PdAg$_{2}$Sn$_{4}$ (R$\bar{3}$m, rhombohedral); DFT-r2SCAN; density of states N(E) averaged over approximately E$_{F}$ ± 0.2 eV: 0.423 states/eV per atom
ZrAgAl$_{2}$ (P4/mmm, tetragonal), keeping the ZrCuAl$_{2}$ lattice; DFT-HSE06; density of states N(E) averaged over approximately E$_{F}$ ± 0.2 eV: 0.293 states/eV per atom; mean Fermi velocity ⟨v$_{F}$⟩: 7.311 10⁵ m/s
Ir$_{2}$CuZn (P4mm, tetragonal), +1.5% [100] uniaxial strain; DFT-PBEsol; density of states N(E) averaged over approximately E$_{F}$ ± 0.2 eV: 0.772 states/eV per atom; mean Fermi velocity ⟨v$_{F}$⟩: 3.483 10⁵ m/s; strain energy: 2.488 meV per atom; axial stress under uniaxial loading (tensile positive): 3.676 GPa
epsilon1-copper germanide (Pmmn, orthorhombic); r2SCAN+D3(BJ)-ATM; density of states N(E) averaged over approximately E$_{F}$ ± 0.2 eV: 0.262 states/eV per atom
Ti4CP2N (P-3m1); DFT-PBEsol; density of states N(E) averaged over approximately E$_{F}$ ± 0.2 eV: 0.459 states/eV per atom; polycrystalline shear modulus in the Voigt-Reuss-Hill approximation: 125.4 GPa; E$_{Hill}$: 312.7 GPa; C$_{11}$: 310.2 GPa; C$_{12}$: 130.2 GPa; C$_{13}$: 150.0 GPa
Y$_{2}$InS (R$\bar{3}$m, rhombohedral), keeping the Sc$_{2}$InS lattice; DFT-HSE06; density of states N(E) averaged over approximately E$_{F}$ ± 0.2 eV: 0.384 states/eV per atom
Hf$_{3}$SSe$_{4}$Te (P3m1, trigonal), +0.5% [11$\bar{2}$0] uniaxial strain; rVV10; density of states N(E) averaged over approximately E$_{F}$ ± 0.2 eV: 0.203 states/eV per atom; strain energy: 0.163 meV per atom; axial stress under uniaxial loading (tensile positive): 0.479 GPa
L12 TiIr3 (Pm-3m), at 5 GPa; vdW-DF2; density of states N(E) averaged over approximately E$_{F}$ ± 0.2 eV: 0.803 states/eV per atom; mean Fermi velocity ⟨v$_{F}$⟩: 4.393 10⁵ m/s
Y$_{2}$Cu$_{2}$In (Immm, orthorhombic); DFT-r2SCAN; density of states N(E) averaged over approximately E$_{F}$ ± 0.2 eV: 0.746 states/eV per atom; direction-averaged Drude plasma frequency: 4.088 eV; ρ × λ (directional average): 14.49 10⁻¹⁶ Ω m²
CrCo$_{2}$Al (Fm$\bar{3}$m, cubic), -1% isotropic strain within the (001) plane; PBEsol+SOC; density of states N(E) averaged over approximately E$_{F}$ ± 0.2 eV: 1.021 states/eV per atom; maximum spin magnetic moment on a single atom: 1.505 μB; maximum on-site orbital magnetic moment (absolute value): 0.012 μB
MgYPt$_{2}$Si$_{2}$ (P$\bar{3}$m1, trigonal); vdW-DF-C09; density of states N(E) averaged over approximately E$_{F}$ ± 0.2 eV: 0.391 states/eV per atom
TaMoRu4Pt2 (I4/mmm); DFT-HSE06; density of states N(E) averaged over approximately E$_{F}$ ± 0.2 eV: 0.331 states/eV per atom; polycrystalline shear modulus in the Voigt-Reuss-Hill approximation: 206.4 GPa; E$_{Hill}$: 511.5 GPa; C$_{11}$: 608.2 GPa; C$_{12}$: 127.9 GPa; C$_{13}$: 243.8 GPa